Simulation summary

S on the Al site at the coincidence interface between Al3Sc(111) and N-terminated TaN(0001) in the WC structure, area per solute 0.87 nm², supercell with 1:4 surface cells, rotation angle 0°, in-plane strains in TaN of -1.6% and -1.6% | DFT-r2SCAN (remark: this method missed its lab check; an idealized interface, with no sites tried inside the TaN; the fracture surfaces are metastable; the conductor would break within itself first) | change in ideal work of separation per segregant atom, Rice-Wang thermodynamic model, segregant on the TaN fracture surface (negative if embrittling) 0.15 eV | ΔW_sep (solute on the TaN fracture surface) 0.03 J m-2
water-induced Si–O bond rupture facilitated by aqueous H2SO4 in the organosilicate low-k model compound Si(CH3)(OH)2-OSiH3, 3 more waters included explicitly, 1 mol dm⁻³ etchant with its components already associated, proceeds associatively | LC-ωPBE-D3(BJ)/SMD//B3LYP-D4 (remark: this method missed its lab check) | product-complex free energy at 25 °C, referenced to the free reactants 29.4 kJ mol⁻¹